Cs2TlFeF6 (Fm-3m), (110) surface, 6.6 Å film
functional: DFT-PBE
IP: 5.44 eV

θ-Al2O3 (100) surface, 11.5 Å film
functional: DFT-PBEsol
IP: 6.98 eV